Q: What does r2SCAN give for orthorhombic CsNa$_{2}$F$_{3}$ [Immm, #71]?
A: The cell volume per atom is 17.3 Å^3/atom.